First-principles data

Y on Mo's site beside an adatom of H in free-standing monolayer 2H-MoS2 | DFT-HSE06 (remark: the same atoms are lower as another defect; such sites, shapes and spins missed their lab check) | Bader charge of the Y atom in charge state -2 1.74 e | nearest-neighbor H–S distance in charge state -2 1.35 Å | vertical distance of H above the outermost atomic plane, charge -2 1.17 Å | Bader charge of the H atom in charge state -2 0.03 e